Calculated properties

We ran r2SCAN+rVV10 on a free-standing (011) film of 3 cation layers cut from monoclinic (P21/c) HfO2 (bare) (remark: the same calculation in HSE06 missed its lab check; the k-mesh can miss a band edge) and found that its ionisation energy I from bulk Ev at the face with higher E_vac is 7.20 eV and its ionisation energy from the bulk band edge (face with the lower vacuum level) is 6.55 eV.